Simulation summary

| formula | space group | case | functional | remark | formation energy [eV/atom] |
|---|---|---|---|---|---|
| MnCu5 | P2/m | - | PBEsol | doubtful: it includes the strain energy of another functional's geometry | 0.13 |
| Pb₈SeS₃Te₄ | I4/mmm, No. 139 | - | PET-MAD-S 1.6 (machine-learned potential) | - | -0.54 |
| TiSiO₄ (titanium orthosilicate) | P321, No. 150 | - | optB86b-vdW | doubtful: it includes the strain energy of another functional's geometry | -2.99 |
| BaSrSnTiO₆ | Pmmm, No. 47 | - | PBEsol | - | -2.77 |
| GaInO₃ | R32, No. 155 | - | PBEsol | - | -1.73 |
| SnPtSeS₃ | - | two-dimensional crystal | r²SCAN | - | -0.47 |
| Na₂ReBr₆ (sodium hexabromorhenate) | - | two-dimensional crystal | PBE | doubtful: it includes the strain energy of another functional's geometry | -0.95 |
| Sc2InGaN4 | P4/mmm | - | PBEsol | - | -0.97 |
| Cs₂SnBr₅Cl | I4mm, No. 107 | - | PBEsol | - | -1.44 |
| SnMgO2 | P4/nmm | - | MACE-MPA-0+D3(BJ) (machine-learned potential) | - | -1.91 |
| NbW₃ | Cmmm, No. 65 | - | PET-OMat-S (machine-learned potential) | - | -0.04 |
| K₂WBr₃Cl₃ | Fmm2, No. 42 | - | PBE | - | -1.23 |